First-principles data

Ru54Ta36C10 in amorphous form, melt-quench model by r²SCAN on PBEsol geometries (remark: a learned potential made the glass) -> rough share of the projected density of states at the Fermi level (on Ru) 69 %, rough share of the projected density of states at the Fermi level (on Ta) 30 %, rough share of the projected density of states at the Fermi level (on C) 1 %
TaC [Fm-3m], randomly placed Mo atoms on Ta sites, 12.0 per 100 lattice sites, or 24% of the Ta sites by r²SCAN on PBEsol geometries -> rough share of the projected density of states at the Fermi level (on Ta) 51 %, rough share of the projected density of states at the Fermi level (on C) 14 %, rough share of the projected density of states at the Fermi level (on Mo) 34 %
Ta2N [P-3m1], randomly placed O atoms on N sites, 6.1 per 100 lattice sites, or 18% of the N sites by r²SCAN on PBEsol geometries -> rough share of the projected density of states at the Fermi level (on N) 4 %, rough share of the projected density of states at the Fermi level (on O) 2 %
W [Im-3m], randomly placed Zn atoms on W sites, 6.0 per 100 lattice sites by r²SCAN on PBEsol geometries -> rough share of the projected density of states at the Fermi level (on W) 98 %, rough share of the projected density of states at the Fermi level (on Zn) 2 %
Rh [Fm-3m], randomly placed Ga atoms on Rh sites, 12.0 per 100 lattice sites by r²SCAN on PBEsol geometries -> rough share of the projected density of states at the Fermi level (on Rh) 99 %, rough share of the projected density of states at the Fermi level (on Ga) 1 %